Li$_{2}$TaNbO$_{6}$ (space group No. 5) was studied in DFT (PBE) (remark: doubtful: it includes the strain energy of another functional's geometry), where its energy relative to the composition-weighted average of LiNbO$_{3}$ and LiTaO$_{3}$ in their C2/m forms equals 0.718 meV atom⁻¹.